the reaction Si2Cl6* → SiCl2SiCl3* + Cl* on Co/Si-terminated CoSi(100) precovered with 2.6 acac per nm², 1.56 nm² cell, acac: acetylacetonate
functional: rev-vdW-DF2
remark: getting through the layer probably has a higher barrier
Si-Cl separation at the saddle point for the dissociating bond: 2.62 Å
imaginary frequency of the transition state (magnitude, rigid slab): 68 cm⁻¹
Q_ads^TS (Bader, net): -0.84 e
ZPE correction to the forward barrier: -0.03 eV